Relaxed structures from a DFT study of these cases:
- the reaction La* + Cl* + HCOOH(g) → La(HCOO)* + HCl(g) at a top La atom (originally bonded to 8 Cl) on LaCl3(10-10)
- the reaction La(HCOO)* + 2 Cl* → La vacancy + LaCl2(HCOO)(g) at a top La atom (originally bonded to 8 Cl) on LaCl3(10-10)
- the reaction La* + 3 Cl* → La vacancy + LaCl3(g) at a top La atom (originally bonded to 8 Cl) on LaCl3(10-10)
- the reaction La* + 3 Cl* + HCOOH(g) → La vacancy + LaCl2(HCOO)(g) + HCl(g) at a top La atom (originally bonded to 8 Cl) on LaCl3(10-10)
- the etch reaction LaCl3(s) + HCOOH(g) → LaCl2(HCOO)(g) + HCl(g) of bulk LaCl3 (P63/m)
- a top La atom (originally bonded to 8 Cl) carrying 1 HCOO (the surface has 1 Cl fewer) on LaCl3(10-10)

They can include metastable forms and reference structures, such as a clean host or a free molecule. Learned potentials proposed many of the starting structures, and made any amorphous part.

A slab (1 C, 71 Cl, 1 H, 24 La and 2 O atoms), relaxed in r2SCAN+rVV10 with the first 24 atoms held:
99
Lattice="14.9225 0 0 7.4612 13.1115 0 0 0 32.5" pbc="T T F"
Cl 4.605 1.092 6.001
Cl 12.065 1.092 6
Cl 4.604 5.463 6
Cl 12.065 5.463 6
Cl 12.065 9.834 6
Cl 19.526 9.833 6.001
Cl 1.692 1.092 7.381
Cl 9.152 1.092 7.381
Cl 9.153 5.463 7.381
Cl 16.614 5.463 7.381
Cl 9.153 9.833 7.381
Cl 16.614 9.833 7.381
La 3.735 3.277 7.649
La 11.196 3.277 7.649
La 11.196 7.648 7.649
La 18.657 7.647 7.649
La 11.196 12.018 7.649
La 18.657 12.018 7.649
Cl 6.613 3.278 7.957
Cl 14.074 3.277 7.956
Cl 6.613 7.648 7.957
Cl 14.074 7.648 7.956
Cl 14.074 12.018 7.957
Cl 21.535 12.018 7.956
Cl 4.501 1.089 9.485
Cl 11.956 1.092 9.481
Cl 4.496 5.458 9.486
Cl 11.958 5.467 9.486
Cl 11.962 9.836 9.484
Cl 19.418 9.833 9.481
La 7.434 1.087 9.775
La 14.885 1.088 9.769
La 7.426 5.461 9.765
La 14.887 5.464 9.764
La 7.424 9.837 9.769
La 14.895 9.838 9.775
Cl 1.931 3.272 9.97
Cl 9.398 3.275 9.972
Cl 9.393 7.653 9.97
Cl 16.859 7.651 9.972
Cl 9.393 12.018 9.969
Cl 16.864 12.018 9.971
Cl 6.295 3.261 11.384
Cl 13.734 3.277 11.373
Cl 6.273 7.648 11.374
Cl 13.756 7.664 11.384
Cl 13.763 12.018 11.394
Cl 21.189 12.018 11.383
Cl 1.142 1.073 12.473
Cl 8.654 1.075 12.496
Cl 8.623 5.472 12.454
Cl 16.085 5.453 12.454
Cl 8.604 9.852 12.472
Cl 16.115 9.85 12.496
Cl 5.529 1.076 13.892
Cl 12.957 1.101 13.875
Cl 5.518 5.436 13.857
Cl 12.979 5.488 13.857
Cl 12.99 9.849 13.892
Cl 20.419 9.824 13.875
La 7.492 3.277 14.084
La 14.933 3.276 14.063
La 7.472 7.65 14.063
La 14.953 7.648 14.084
La 7.427 12.018 14.112
La 14.961 12.018 14.12
Cl 2.943 3.234 14.339
Cl 10.414 3.341 14.343
Cl 17.876 7.584 14.343
Cl 10.404 7.691 14.34
Cl 10.388 12.018 14.366
Cl 17.836 12.018 14.595
Cl 0.802 1.084 15.901
Cl 8.303 1.132 15.938
Cl 15.753 5.439 15.87
Cl 8.291 5.486 15.87
Cl 8.263 9.841 15.901
Cl 15.764 9.792 15.938
La 3.698 1.074 16.192
La 11.2 1.241 16.233
La 3.713 5.393 16.177
La 11.174 5.532 16.177
La 18.662 9.683 16.233
La 11.159 9.851 16.192
Cl 5.752 3.26 16.473
Cl 13.235 3.346 16.472
Cl 5.773 7.579 16.472
Cl 13.213 7.664 16.473
Cl 13.22 12.018 16.497
Cl 20.576 12.018 16.53
Cl 2.822 3.225 17.842
Cl 10.283 7.7 17.843
Cl 10.303 3.465 17.862
Cl 17.765 7.46 17.862
Cl 10.29 12.018 17.856
O 10.577 0.021 18.132
O 18.037 10.905 18.132
C 17.95 12.018 18.702
H 17.78 12.018 19.788

A slab (1 C, 71 Cl, 1 H, 24 La and 2 O atoms), relaxed in r2SCAN+rVV10 with the first 24 atoms held:
99
Lattice="14.9225 0 0 7.4612 13.1115 0 0 0 32.5" pbc="T T F"
Cl 4.605 1.092 6.001
Cl 12.065 1.092 6
Cl 4.604 5.463 6
Cl 12.065 5.463 6
Cl 12.065 9.834 6
Cl 19.526 9.833 6.001
Cl 1.692 1.092 7.381
Cl 9.152 1.092 7.381
Cl 9.153 5.463 7.381
Cl 16.614 5.463 7.381
Cl 9.153 9.833 7.381
Cl 16.614 9.833 7.381
La 3.735 3.277 7.649
La 11.196 3.277 7.649
La 11.196 7.648 7.649
La 18.657 7.647 7.649
La 11.196 12.018 7.649
La 18.657 12.018 7.649
Cl 6.613 3.278 7.957
Cl 14.074 3.277 7.956
Cl 6.613 7.648 7.957
Cl 14.074 7.648 7.956
Cl 14.074 12.018 7.957
Cl 21.535 12.018 7.956
Cl 4.499 1.096 9.485
Cl 11.958 1.09 9.485
Cl 4.499 5.462 9.484
Cl 11.958 5.464 9.48
Cl 11.959 9.834 9.487
Cl 19.42 9.829 9.484
La 7.432 1.097 9.769
La 14.886 1.094 9.764
La 7.43 5.463 9.773
La 14.887 5.463 9.775
La 7.43 9.827 9.765
La 14.886 9.831 9.77
Cl 1.93 3.279 9.972
Cl 9.401 3.282 9.968
Cl 9.4 7.645 9.968
Cl 16.853 7.644 9.975
Cl 9.396 12.021 9.968
Cl 16.858 12.016 9.968
Cl 6.3 3.284 11.389
Cl 13.728 3.285 11.386
Cl 6.294 7.643 11.388
Cl 13.731 7.637 11.397
Cl 13.754 12.032 11.378
Cl 21.213 12.004 11.37
Cl 1.165 1.101 12.463
Cl 8.654 1.108 12.465
Cl 16.052 5.448 12.489
Cl 8.644 5.47 12.482
Cl 8.643 9.826 12.463
Cl 16.086 9.825 12.462
Cl 12.975 1.062 13.795
Cl 5.539 1.114 13.878
Cl 5.528 5.458 13.891
Cl 20.45 9.818 13.872
Cl 12.984 9.868 13.857
Cl 12.984 5.449 13.997
La 14.895 3.24 14.098
La 7.519 3.285 14.099
La 7.5 7.644 14.098
La 14.93 7.659 14.095
La 7.501 12.005 14.058
La 14.964 12.033 14.072
Cl 10.423 12.048 14.347
Cl 17.896 12 14.326
Cl 2.936 3.277 14.368
Cl 10.446 3.326 14.4
Cl 17.863 7.633 14.364
Cl 10.421 7.671 14.387
Cl 0.833 1.093 15.901
Cl 8.343 1.095 15.879
Cl 15.752 5.429 15.903
Cl 8.284 5.461 15.943
Cl 8.305 9.853 15.888
Cl 15.776 9.856 15.884
La 11.248 1.093 16.115
La 3.728 1.108 16.188
O 13.259 2.99 16.17
La 3.717 5.462 16.196
La 18.645 9.835 16.187
La 11.19 9.877 16.188
La 11.182 5.545 16.319
Cl 20.712 12.022 16.438
Cl 5.756 3.274 16.485
Cl 5.757 7.655 16.475
Cl 13.227 7.77 16.476
Cl 13.235 12.047 16.463
C 13.61 3.648 17.222
O 13.091 4.718 17.568
Cl 10.471 3.144 17.844
H 14.422 3.229 17.834
Cl 17.757 7.643 17.832
Cl 17.81 12.034 17.806
Cl 10.313 12.058 17.844
Cl 2.824 3.281 17.854
Cl 10.29 7.751 17.887

A slab (1 C, 71 Cl, 1 H, 24 La and 2 O atoms), relaxed in r2SCAN+rVV10 with the first 24 atoms held:
99
Lattice="14.9225 0 0 7.4612 13.1115 0 0 0 32.5" pbc="T T F"
Cl 4.605 1.092 6.001
Cl 12.065 1.092 6
Cl 4.604 5.463 6
Cl 12.065 5.463 6
Cl 12.065 9.834 6
Cl 19.526 9.833 6.001
Cl 1.692 1.092 7.381
Cl 9.152 1.092 7.381
Cl 9.153 5.463 7.381
Cl 16.614 5.463 7.381
Cl 9.153 9.833 7.381
Cl 16.614 9.833 7.381
La 3.735 3.277 7.649
La 11.196 3.277 7.649
La 11.196 7.648 7.649
La 18.657 7.647 7.649
La 11.196 12.018 7.649
La 18.657 12.018 7.649
Cl 6.613 3.278 7.957
Cl 14.074 3.277 7.956
Cl 6.613 7.648 7.957
Cl 14.074 7.648 7.956
Cl 14.074 12.018 7.957
Cl 21.535 12.018 7.956
Cl 4.498 1.092 9.484
Cl 11.958 1.093 9.48
Cl 4.497 5.458 9.484
Cl 11.958 5.464 9.487
Cl 11.96 9.837 9.484
Cl 19.419 9.831 9.485
La 7.431 1.092 9.772
La 14.887 1.093 9.776
La 7.43 5.457 9.765
La 14.886 5.46 9.771
La 7.425 9.836 9.765
La 14.893 9.838 9.768
Cl 1.93 3.273 9.975
Cl 9.4 3.275 9.968
Cl 16.857 7.646 9.969
Cl 9.396 7.651 9.968
Cl 9.391 12.02 9.972
Cl 16.862 12.024 9.969
Cl 6.293 3.273 11.387
Cl 13.73 3.266 11.397
Cl 6.29 7.635 11.369
Cl 13.754 7.661 11.378
Cl 13.76 12.025 11.388
Cl 21.189 12.027 11.386
Cl 1.129 1.078 12.491
Cl 8.643 1.1 12.481
Cl 8.641 5.456 12.463
Cl 16.085 5.454 12.463
Cl 8.625 9.843 12.465
Cl 16.113 9.848 12.465
Cl 20.433 9.804 13.795
Cl 5.526 1.088 13.891
Cl 5.525 5.449 13.87
Cl 12.982 5.497 13.857
Cl 12.997 9.855 13.877
Cl 12.982 1.077 13.998
La 7.498 3.274 14.097
La 14.928 3.288 14.097
La 7.499 7.635 14.058
La 14.962 7.662 14.072
La 7.432 11.981 14.1
La 14.977 12.027 14.097
Cl 17.894 7.63 14.326
Cl 10.422 7.678 14.347
Cl 2.939 3.263 14.366
Cl 10.418 3.301 14.387
Cl 10.396 12.019 14.369
Cl 17.905 12.067 14.399
Cl 0.828 1.059 15.906
Cl 8.28 1.091 15.942
Cl 8.302 5.484 15.887
Cl 15.774 5.485 15.884
Cl 8.293 9.834 15.902
Cl 15.8 9.835 15.879
La 18.704 9.835 16.115
La 3.716 1.092 16.196
La 3.721 5.466 16.187
La 11.188 5.507 16.188
La 11.188 9.849 16.188
O 20.716 11.728 16.173
La 11.175 1.174 16.317
Cl 5.787 7.652 16.438
Cl 5.757 3.286 16.474
Cl 13.224 3.399 16.477
Cl 13.233 7.677 16.463
Cl 13.217 12.015 16.483
C 21.064 12.388 17.224
O 13.081 0.345 17.569
Cl 2.837 3.276 17.834
Cl 10.31 7.687 17.844
Cl 17.808 7.664 17.806
Cl 17.922 11.886 17.842
H 6.953 11.97 17.84
Cl 10.286 3.38 17.886
Cl 10.287 12.021 17.855

A slab (1 C, 71 Cl, 1 H, 24 La and 2 O atoms), relaxed in r2SCAN+rVV10 with the first 24 atoms held:
99
Lattice="14.9225 0 0 7.4612 13.1115 0 0 0 32.5" pbc="T T F"
Cl 4.605 1.092 6.001
Cl 12.065 1.092 6
Cl 4.604 5.463 6
Cl 12.065 5.463 6
Cl 12.065 9.834 6
Cl 19.526 9.833 6.001
Cl 1.692 1.092 7.381
Cl 9.152 1.092 7.381
Cl 9.153 5.463 7.381
Cl 16.614 5.463 7.381
Cl 9.153 9.833 7.381
Cl 16.614 9.833 7.381
La 3.735 3.277 7.649
La 11.196 3.277 7.649
La 11.196 7.648 7.649
La 18.657 7.647 7.649
La 11.196 12.018 7.649
La 18.657 12.018 7.649
Cl 6.613 3.278 7.957
Cl 14.074 3.277 7.956
Cl 6.613 7.648 7.957
Cl 14.074 7.648 7.956
Cl 14.074 12.018 7.957
Cl 21.535 12.018 7.956
Cl 4.499 1.092 9.485
Cl 11.958 1.091 9.48
Cl 4.498 5.459 9.484
Cl 11.958 5.464 9.485
Cl 11.959 9.837 9.484
Cl 19.42 9.832 9.487
La 7.43 1.092 9.773
La 14.887 1.092 9.775
La 7.432 5.458 9.769
La 14.886 5.461 9.764
La 7.425 9.835 9.771
La 14.891 9.839 9.765
Cl 1.93 3.276 9.971
Cl 9.401 3.272 9.968
Cl 9.396 7.65 9.969
Cl 16.857 7.645 9.968
Cl 9.391 12.023 9.975
Cl 16.861 12.021 9.969
Cl 6.3 3.271 11.389
Cl 13.728 3.269 11.386
Cl 6.293 7.634 11.378
Cl 13.752 7.662 11.369
Cl 13.755 12.023 11.387
Cl 21.192 12.03 11.397
Cl 1.13 1.107 12.489
Cl 8.643 1.086 12.482
Cl 8.653 5.447 12.465
Cl 16.088 5.453 12.464
Cl 8.624 9.842 12.463
Cl 16.103 9.841 12.463
Cl 12.975 5.493 13.794
Cl 5.528 1.097 13.892
Cl 5.538 5.442 13.878
Cl 12.988 9.847 13.871
Cl 20.444 9.799 13.857
Cl 12.983 1.107 13.998
La 7.518 3.269 14.099
La 14.896 3.315 14.097
La 7.502 7.634 14.073
La 14.962 7.661 14.058
La 7.468 12.008 14.096
La 14.961 12.023 14.098
Cl 17.884 7.619 14.347
Cl 10.434 7.666 14.326
Cl 10.445 3.229 14.399
Cl 2.935 3.277 14.368
Cl 10.401 12.033 14.366
Cl 17.881 11.996 14.387
Cl 0.828 1.126 15.904
Cl 8.284 1.094 15.942
Cl 8.342 5.461 15.88
Cl 15.754 5.462 15.902
Cl 8.314 9.811 15.884
Cl 15.765 9.813 15.888
La 11.247 5.46 16.114
La 3.717 1.092 16.197
O 13.252 3.567 16.172
La 3.727 5.447 16.188
La 11.183 9.831 16.188
La 18.651 9.79 16.188
La 11.18 1.011 16.318
Cl 13.25 7.644 16.438
Cl 5.756 3.282 16.485
Cl 5.773 7.62 16.464
Cl 20.688 11.898 16.477
Cl 13.219 12.01 16.475
C 13.604 2.909 17.222
O 13.086 1.839 17.57
H 14.418 3.328 17.834
Cl 10.465 3.412 17.844
Cl 10.348 7.634 17.805
Cl 17.773 7.608 17.844
Cl 10.296 12.023 17.834
Cl 2.825 3.275 17.855
Cl 17.75 11.916 17.886

A molecule (1 C, 2 Cl, 1 H, 1 La and 2 O atoms), relaxed in r2SCAN+rVV10:
7
pbc="F F F"
La -0.677 -0.974 0.059
Cl -2.764 -1.196 -1.463
Cl -0.061 -2.877 1.708
O 1.166 0.306 -0.83
C 0.893 1.287 -0.078
O -0.078 1.265 0.735
H 1.52 2.189 -0.131
